Computed values

Formula; System; Theory; Remark; Result
N at the Σ7 STGB (boundary plane (213̄0), tilt axis [0001]) in hcp Ru; interstitial solute, areal density 3.28 nm⁻²; LAK + Landauer transport; the same calculation in r2SCAN missed its lab check on pure metals' clean boundaries; "solute-induced increase in specific grain boundary resistance 0.123 fΩ m²; specific resistance 0.702 fΩ m²; mean electron reflection probability 50.7 %; Landauer conductance divided by cross-sectional area 0.7222 ×10¹⁵ S/m²"
Al impurity in a Σ13 [001](510) symmetric tilt boundary of BCC Mo; substitutional (Mo replaced), solute loading 3.95 atoms per nm²; LAK + Landauer transport; "the same calculation in r2SCAN missed its lab check on pure metals' clean boundaries; the solute changed the boundary's structure; may not be converged"; "solute-induced increase in specific grain boundary resistance 0.418 fΩ m²; specific resistance 1.04 fΩ m²; mean electron reflection probability 55.5 %; Landauer conductance divided by cross-sectional area 0.5321 ×10¹⁵ S/m²"
Ta at the Σ3 (112)[1-10] symmetric tilt grain boundary in fcc Cu; substituting for Cu, 3.19 solute atoms per nm²; PBEsol + Landauer transport; "the same calculation in r2SCAN missed its lab check on pure metals' clean boundaries; may not be converged"; "solute-induced increase in specific grain boundary resistance 0.737 fΩ m²; specific resistance 0.841 fΩ m²; mean electron reflection probability 48.7 %; Landauer conductance divided by cross-sectional area 0.5794 ×10¹⁵ S/m²"
interstitial carbon impurity in an asymmetric Σ75 coincidence boundary of fcc iridium, (3 4̄ 0)/(2 1̄1 10), 52.2°; site ranked 1 of 160 by stability with a machine-learned interatomic potential (1 = most stable), 0.9 solute atoms/nm²; r2SCAN + Landauer transport; this method missed its lab check on pure metals' clean boundaries; "solute-induced increase in specific grain boundary resistance 0.022 fΩ m²; specific resistance 0.609 fΩ m²; average probability that an electron coming from the (3 4̄ 0) grain is reflected 55.6 %; average probability that an electron coming from the (2 1̄1 10) grain is reflected 54.9 %; Landauer conductance divided by cross-sectional area 0.9065 ×10¹⁵ S/m²"
interstitial N at the Σ7 (321)[-111] symmetric tilt grain boundary in CsCl-type RuAl; 1.0 solute atoms per nm²; r2SCAN + Landauer transport; "this method missed its lab check on pure metals' clean boundaries; may not be converged"; "solute-induced increase in specific grain boundary resistance -0.050 fΩ m²; specific resistance 1.07 fΩ m²; mean electron reflection probability 59.3 %; Landauer conductance divided by cross-sectional area 0.5563 ×10¹⁵ S/m²"